Computed values

formula	symmetry	functional	onset of direct absorption at 1 per μm [eV]	computed onset above band gap [eV]	onset of direct absorption at 10 per μm [eV]	direct absorption at 589 nm [per μm]	efficiency of an ideal solar cell 0.5 μm thick by direct absorption [%]
Cs3Ge2BO7	C2/c	r²SCAN shifted to the HSE06 gap	5.95	0.38	6.87	0.00	0.0